Computed values

Calculations on Sr(BF4)Br (Pmn2_1) with r2SCAN yield a hole mass (along a) of 0.69 m_e and a hole mass (along c) of 1.2 m_e.

Calculations on GaCrNbO6 (P4_2nm) with r2SCAN+U yield a hole mass (in the ab plane) of 2.3 m_e and a hole mass (along c) of 4.7 m_e.

Calculations on Mg3Ga2S6 (R3) with r2SCAN yield a hole mass (in the ab plane) of 5.9 m_e and a hole mass (along c) of 0.95 m_e.

Calculations on aluminium orthovanadate (P2/c) with r2SCAN yield a hole mass (at 8° from the normal to the bc plane) of 0.64 m_e, a hole mass (at 8° from c) of 1.0 m_e and a hole mass (along b) of 26 m_e.

With r2SCAN+U+rVV10, we obtain for Mn3SnCl8 (R-3m) a hole mass (in the ab plane) of 2.0 m_e and a hole mass (along c) of 13 m_e.

With r2SCAN+U, we obtain for BaFe(PO4)F2 (P21/c) a hole mass (along [10−1]) of 4.2 m_e, a hole mass (along b) of 7.9 m_e and a hole mass (at 24° from the normal to the bc plane) of 9.0 m_e.

With r2SCAN, we obtain for AgBiSF2 (Cmcm) a hole mass (along c) of 1.0 m_e and a hole mass (along a) of 1.2 m_e.

Calculations on K2W(O2)4 (R-3c) with r2SCAN yield a hole mass (along c) of 47 m_e.

Calculations on BaGaSiH (P3m1) with r2SCAN yield a hole mass (in the ab plane) of 0.49 m_e and a hole mass (along c) of 1.0 m_e.

Calculations on strontium tin oxide (Imma) with r2SCAN yield a hole mass (along a) of 1.3 m_e, a hole mass (along c) of 1.7 m_e and a hole mass (along b) of 3.2 m_e.

With r2SCAN+rVV10, we obtain for TlBiCu2Cl6 (R-3) a hole mass (in the ab plane) of 6.5 m_e and a hole mass (along c) of 13 m_e.

With r2SCAN+rVV10, we obtain for Rb3Sr2PaS6 (C2/m) a hole mass (along a) of 2.0 m_e, a hole mass (along b) of 2.4 m_e and a hole mass (normal to the ab plane) of 11 m_e.

With r2SCAN+U, we obtain for Rb2MnSnO4 (I-4) a hole mass (in the ab plane) of 14 m_e and a hole mass (along c) of 5.7 m_e.

Calculations on Cs3FeS3 (Cmce) with r2SCAN+rVV10 yield a hole mass (along b) of 7.1 m_e, a hole mass (along c) of 11 m_e and a hole mass (along a) of 35 m_e.

Calculations on BaMn2FeSi2O9 (C2) with r2SCAN+U yield a hole mass (along c) of 14 m_e and a hole mass (along b) of 25 m_e.

With r2SCAN, we obtain for Sr2Fe2As2N (C2/m) a hole mass (at 4° from the normal to the bc plane) of 0.89 m_e, a hole mass (at 4° from c) of 3.1 m_e and a hole mass (along b) of 3.5 m_e.